First-principles data

hydroxylated α-cristobalite SiO2(101) surface with a single-silanol density of 4.9 OH/nm², etch step (*O)2SiF2 + HF(g) + H2O(g) → (*O)SiF3 + *OH + H2O(g) (HF breaking the Si-O back bond, with H2O as the proton's relay; once the site has reacted with 1 HF), in-plane supercell area: 1.63 nm2 by transition-state theory on rev-vdW-DF2//r2SCAN+rVV10 (remark: r2SCAN+rVV10 missed its lab check on barriers; the products lie above the transition state; the saddle may be that of another motion) → log10 of the rate constant of crossing the barrier in s⁻¹ (from the adsorbed state, 25 °C) -3.2, log10 of the rate constant of crossing the barrier in s⁻¹ (from the adsorbed state, 250 °C) 3.6, log10 of the rate constant of crossing the barrier in s⁻¹ (from the adsorbed state, 600 °C) 7.3
Si(111), with one H on each top Si atom, etch step (*Si)SiHCl2 → *SiH + SiCl2(g) (SiCl2 leaving), 1.15 nm² cell by transition-state theory on RPBE//r2SCAN+rVV10 (remark: r2SCAN+rVV10 missed its lab check on barriers) → log10 of the rate constant of crossing the barrier in s⁻¹ (25 °C) -16.8, log10 of the rate constant of crossing the barrier in s⁻¹ (250 °C) -4.0, log10 of the rate constant of crossing the barrier in s⁻¹ (600 °C) 2.8
otherwise H-covered Si(110), reaction AsH3(g) → AsH2* + H* (dissociative adsorption) at two bonded surface atoms (bare Ge and bare Ge), 1.25 nm² cell by transition-state theory on HSE06-D3(BJ)//r2SCAN+rVV10 with a ωB97M-V cluster correction (remark: r2SCAN+rVV10 missed its lab check on barriers) → log10 of the rate constant of crossing the barrier in s⁻¹ (from the adsorbed state, 800 °C) 8.6, log10 of the rate constant of crossing the barrier in s⁻¹ (from the adsorbed state, 1000 °C) 9.2